Computed values

According to r2SCAN, hafnium at the Σ3 (112)[1-10] symmetric tilt grain boundary in fcc copper (preferred segregation site, areal solute density 1/0.63 nm⁻²) has a shortest Hf-Cu distance from the solute of 2.57 Å, a q_Bader of the Hf solute of 1.66 e and an atomic volume of the Hf solute (Voronoi) of 14.2 Å³.